Calculated properties

Si(110) surface with each topmost Si atom bonded to one H atom, etch step (*Si)(*SiH)2SiH + HF(g) + H2O(g) → (*Si)(*SiH)SiHF + *SiH2 + H2O(g) (HF breaking the Si-Si chain bond, with H2O as the proton's relay), 1.25 nm² cell | r²SCAN+rVV10 (remark: its k-points omit Γ, so the gap may be too wide) | vacuum-referenced energy of the slab's lowest unoccupied state after reaction and desorption of any volatile product: -3.37 eV